{"compound": "TiPt5P", "space_group": "#123", "system": "applied [110]–[001] shear of +0.75%", "method": "HSE06", "frequency of the lowest Γ-point optical mode (negative values denote imaginary frequencies) [cm^-1]": 71.17}